Calculated properties

Calculations on TiSn2SSe5 (space group P3m1) (+1.5% uniaxial strain along [11-20]) with r²SCAN+D3(BJ) yield a cell volume per atom of 24.5 A^3/atom.